| crystal | space group | system | functional | remark | result |
|---|---|---|---|---|---|
| diamond cubic silicon | - | N_i-Te_Si pair, charge +1, Cs symmetry, local vibrational mode: the 3rd highest of 3, mostly of atoms other than the defect's N | HSE06 at r2SCAN's lattice | - | harmonic wavenumber for a supercell of 64 lattice sites with single-k-point sampling 610 cm⁻¹ |
| adsorbate-free β-Si3N4(0001) surface | - | gain peak (mostly the antisymmetric C-H stretch of CH3 bonded to C) in the infrared difference spectrum (after less before, reacting groups only, field normal to the surface, 20 cm-1 line width) of the step Hf(NEtMe)4 → Hf(NEtMe)3* + NEtMe*, A_cell = 1.5 nm² | r2SCAN+rVV10 | such values missed their lab check in r2SCAN+rVV10; the product may have lower forms | harmonic normal-mode frequency 3095 cm⁻¹ |
| amorphous SiO2 with 4.1 OH per nm² | - | band of the bend of OH bonded to Si (the lower in wavenumber of 2 such; one mode per cell) at the reacting site before the step O-H* + O-Hf(NEtMe)3* → (O)2Hf(NEtMe)2* + HNEtMe (earlier: Hf(NEtMe)4 binds at O-H and loses NEtMe as HNEtMe), 1.5 nm² cell | r2SCAN+rVV10 | such values missed their lab check in r2SCAN+rVV10; one small patch, and a learned potential made the glass | harmonic normal-mode frequency 952 cm⁻¹ |
| monoclinic hafnium oxide | P21/c | H_i-Sc_Hf pair, charge 0, C1 symmetry, local vibrational mode: the 3rd highest of 3, a bend or wag of H across its bond to O | HSE06 at r2SCAN's lattice | may lie within the host's longitudinal optical band | mode frequency (harmonic) 884 cm⁻¹ |